Computed values

* Ni2CuAl4 (space group R3m), (11-20) surface, 4.1 Å film: EAM (force field) γ$_{surf}$ 1.40 J m⁻²